DFT results

According to SCAN, HfZr3Zn4 [Im-3m] has a theoretical electronic band gap of 0.0 eV.